Computed values

Crystal  Symmetry  System  Method  Interatomic distance of the most elongated Si-C neighbor pair at 17.5% applied shear strain [Å]  Interatomic distance of the most elongated Si-C neighbor pair at 21% applied shear strain [Å]  Interatomic distance of the most elongated Si-C neighbor pair at 24.5% applied shear strain [Å]  Interatomic distance of the most elongated Si-C neighbor pair at 28% applied shear strain [Å]  Interatomic distance of the most elongated Si-C neighbor pair at 31.5% applied shear strain [Å]  Interatomic distance of the most elongated Si-C neighbor pair at 33.2% applied shear strain [Å]
carborundum  P6_3mc, #186  wurtzite, (0001)[1-100] shear, all other stress components relaxed  r2SCAN meta-GGA  1.925  1.940  1.958  1.983  2.030  2.064